Calculated properties

Calculations on ordered Ba0.5Sr0.5AgAuSnSe4 (P2) with rev-vdW-DF2 (remark: doubtful: it includes the strain energy of another functional's geometry) yield a ΔH_mix relative to BaAgAuSnSe4 (C2) and SrAgAuSnSe4 (C2) of -0.392 meV atom⁻¹.